Ti₂C [I4₁/amd], K dopant on a Ti site, sublattice concentration 1/16 by r²SCAN => mean density of states in a window of roughly ±0.4 eV centred on E_F 0.581 states/eV per atom
Ga₂Al [P4/mmm], In dopant on a Ga site, sublattice concentration 1/36 by r2SCAN+rVV10 => mean density of states in a window of roughly ±0.4 eV centred on E_F 0.358 states/eV per atom
Y₂Co₄GaGe₃ [P4̄m2], In dopant on a Ga site, sublattice concentration 1/4 by HSE06 => mean density of states in a window of roughly ±0.4 eV centred on E_F 0.491 states/eV per atom
Mg₃RhCu₂ [P3̄m1] by r²SCAN => mean density of states in a window of roughly ±0.4 eV centred on E_F 0.393 states/eV per atom
AgS₂ [Fmmm], Hg dopant on an Ag site, sublattice concentration 1/10 by r2SCAN+D3(BJ) => mean density of states in a window of roughly ±0.4 eV centred on E_F 0.179 states/eV per atom
YZn2Al2 [I4/mmm], In substituting for Al, 1 in 10 by PBEsol => mean density of states in a window of roughly ±0.4 eV centred on E_F 0.276 states/eV per atom
MnHg₃Se₄ [P4̄3m], Au dopant on a Mn site, sublattice concentration 1/4 by LDA => mean density of states in a window of roughly ±0.4 eV centred on E_F 0.222 states/eV per atom, degree of spin polarisation around E_F 55.25 %, total magnetization of the cell 13.97 μ_B, largest local spin magnetic moment μ_spin 4.259 μ_B
Ca₂Au₂MgZn₃Ga₂ [C2] by PBEsol => mean density of states in a window of roughly ±0.4 eV centred on E_F 0.416 states/eV per atom, highest phonon frequency at q = 0 for the cell used in the calculation 263.1 cm⁻¹
L10 FePt [P4/mmm], Sb substituting for Pt, 1 in 16 by PBEsol => mean density of states in a window of roughly ±0.4 eV centred on E_F 0.758 states/eV per atom, degree of spin polarisation around E_F -36.84 %, total magnetization of the cell 50.39 μ_B, largest local spin magnetic moment μ_spin 2.897 μ_B
antiperovskite Ni₃InN by r²SCAN => mean density of states in a window of roughly ±0.4 eV centred on E_F 0.392 states/eV per atom
Ti5MoBi2 [I4/mmm], Ta substituting for Ti (14-fold site), 1 in 20 by SCAN+rVV10 => mean density of states in a window of roughly ±0.4 eV centred on E_F 0.853 states/eV per atom
La4Ge2As [I-42d], Sb substituting for As, 1 in 4 by r2SCAN+SOC => mean density of states in a window of roughly ±0.4 eV centred on E_F 0.713 states/eV per atom
Mg₃Y₃PtPd₂ [P31m], Ag dopant on a Mg site, sublattice concentration 1/9 by HSE06 => mean density of states in a window of roughly ±0.4 eV centred on E_F 0.580 states/eV per atom
Ti₅Ge₃ [P6₃/mcm], Sc dopant on a Ge site, sublattice concentration 1/12 by r²SCAN => mean density of states in a window of roughly ±0.4 eV centred on E_F 0.770 states/eV per atom
Ca₂RhPd₃Ge₄ [P4̄m2], Li dopant on a Pd site (5-fold site), doped with 16.7% lithium by r²SCAN => mean density of states in a window of roughly ±0.4 eV centred on E_F 0.416 states/eV per atom
TaNb₆C₂N₅ [P6̄m2] by PBEsol => mean density of states in a window of roughly ±0.4 eV centred on E_F 0.372 states/eV per atom
HfCu₂Si₂ [I4/mmm], Pb dopant on a Si site, sublattice concentration 1/10 by LDA => mean density of states in a window of roughly ±0.4 eV centred on E_F 0.301 states/eV per atom
Au₃In₄Sn₂ [I4̄m2] by r2SCAN+SOC (remark: doubtful) => mean density of states in a window of roughly ±0.4 eV centred on E_F 0.343 states/eV per atom
Pd₈PtTe₆ [Cm], near configuration by optB86b-vdW => mean density of states in a window of roughly ±0.4 eV centred on E_F 0.558 states/eV per atom
Zr₃Mo₃N₄ [R32], Hf dopant on a Zr site, sublattice concentration 1/12 by r²SCAN => mean density of states in a window of roughly ±0.4 eV centred on E_F 0.474 states/eV per atom
Hf₈Zn₁₁GaAl₁₂ [Fmmm] by HSE06 (remark: doubtful: the average over energy may be far from the value at the Fermi level itself, and can even change the other way) => mean density of states in a window of roughly ±0.4 eV centred on E_F 0.234 states/eV per atom
SrAg₅ [F4̄3m], neutral O interstitial defect, 24-atom simulation cell by HSE12 => mean density of states in a window of roughly ±0.4 eV centred on E_F 0.250 states/eV per atom
ordered SnS₁.₅Te₀.₅ [P3m1], neutral S vacancy defect (site 5 of 6), 48-atom simulation cell by vdW-DF2 => mean density of states in a window of roughly ±0.4 eV centred on E_F 0.258 states/eV per atom
W₂CoPt [I4/mmm] by HSE12s => mean density of states in a window of roughly ±0.4 eV centred on E_F 0.414 states/eV per atom
Nb₆RuIn [Pm3̄], Au dopant on a Ru site, sublattice concentration 1/4 by HSE06 => mean density of states in a window of roughly ±0.4 eV centred on E_F 0.689 states/eV per atom
PdAl₂ [Pnma], Au dopant on a Pd site, sublattice concentration 1/8 by TM => mean density of states in a window of roughly ±0.4 eV centred on E_F 0.246 states/eV per atom
Zr5BN4 [I4/m], Ti substituting for Zr (next to 1 B and 5 N), 1 in 15 by r²SCAN => mean density of states in a window of roughly ±0.4 eV centred on E_F 0.279 states/eV per atom
B₆C [R3̄m] by r²SCAN => mean density of states in a window of roughly ±0.4 eV centred on E_F 0.148 states/eV per atom
Y₈As₃PS₃ [R3̄m], neutral P-on-S antisite, 30-atom simulation cell by PBEsol => mean density of states in a window of roughly ±0.4 eV centred on E_F 0.359 states/eV per atom
RuCu₃Al₈ [Pm3̄m], Cd dopant on an Al site, sublattice concentration 1/32 by HSE12s => mean density of states in a window of roughly ±0.4 eV centred on E_F 0.319 states/eV per atom
SrLaRh₂N₂ [P4̄m2] by r²SCAN => mean density of states in a window of roughly ±0.4 eV centred on E_F 0.368 states/eV per atom
Fe₂CoGe [F4̄3m] by r²SCAN => mean density of states in a window of roughly ±0.4 eV centred on E_F 0.575 states/eV per atom, degree of spin polarisation around E_F -24.44 %, largest local spin magnetic moment μ_spin 2.799 μ_B